DFT results

Within r²SCAN, Si substituting for Al at the Σ5 (310)[001] symmetric tilt grain boundary in CsCl-type NiAl (substituting on the most compressed Al site, one solute atom per 0.78 nm²) (remark: not checked against measurements) is found to have an impurity segregation energy with respect to a substitutional lattice site in bulk NiAl (negative if bound) of -0.22 eV.